Calculated properties

PBE0-D3(BJ)//ωB97X-D3(BJ) gives the gas-phase dissociation MgCl(NEtMe) → MgCl + NEtMe (remark: not checked against measurements) a bond dissociation energy (BDE) at 0 K of 2.72 eV. CCSD(T)//ωB97X-D3(BJ) predicts that the reaction TaF5(AsH3)(g) → TaF4(AsH3)(g) + F(g) (remark: not checked against measurements) has a bond dissociation energy (BDE) at 0 K of 6.21 eV. PBE0-D3(BJ)//ωB97X-D3(BJ) gives the gas-phase dissociation W(O)Et4 → WEt4 + O (remark: not checked against measurements) a bond dissociation energy (BDE) at 0 K of 6.24 eV. B2GP-PLYP-D3(BJ)//ωB97X-D3(BJ) predicts that the gas-phase dissociation LaCl3(thf) → LaCl3 + THF (thf: tetrahydrofuran) (remark: not checked against measurements) has a bond dissociation energy (BDE) at 0 K of 1.49 eV. PBE0-D3(BJ)//ωB97X-D3(BJ) gives the THF-ligated ScCl3 losing atomic Cl in the gas phase to form ScCl2(thf) (thf: tetrahydrofuran) (remark: not checked against measurements) a bond dissociation energy (BDE) at 0 K of 5.20 eV. PBE0-D3(BJ)//ωB97X-D3(BJ) predicts that the gas-phase dissociation WOCl4(py) → WOCl4 + pyridine (py: pyridine) (remark: not checked against measurements) has a bond dissociation energy (BDE) at 0 K of 1.00 eV. r2SCAN-D4//ωB97X-D3(BJ) gives the gas-phase dissociation MnCp(CO)(SMe2) → Mn(CO)(SMe2) + Cp (remark: not checked against measurements) a bond dissociation energy (BDE) at 0 K of 3.69 eV. B2GP-PLYP-D3(BJ)//ωB97X-D3(BJ) predicts that the gas-phase dissociation Fe(iPr-amd)2 → Fe(iPr-amd) + iPr-amd (iPr-amd: N,N'-diisopropylacetamidinato) (remark: not checked against measurements; a ground state's spin is unsure) has a bond dissociation energy (BDE) at 0 K of 4.44 eV. B2GP-PLYP-D3(BJ)//ωB97X-D3(BJ) predicts that the gas-phase dissociation Pt(CO)3(CNMe) → Pt(CO)3 + CNMe (CNMe: methyl isocyanide) (remark: not checked against measurements) has a bond dissociation energy (BDE) at 0 K of 1.00 eV. CCSD(T)//ωB97X-D3(BJ) predicts that the reaction ZrF4(AsH3)(g) → ZrF3(AsH3)(g) + F(g) (remark: not checked against measurements) has a bond dissociation energy (BDE) at 0 K of 6.80 eV. CCSD(T)//ωB97X-D3(BJ) predicts that the dissociation of gaseous Ni(CO)(PF3) into Ni(CO) and PF3 (remark: not checked against measurements; some of this molecule's thresholds have a large triples correction) has a bond dissociation energy (BDE) at 0 K of 1.62 eV. CCSD(T)//ωB97X-D3(BJ) predicts that the gas-phase dissociation PMe2(NEtMe) → PMe(NEtMe) + CH3 (remark: not checked against measurements) has a bond dissociation energy (BDE) at 0 K of 2.95 eV.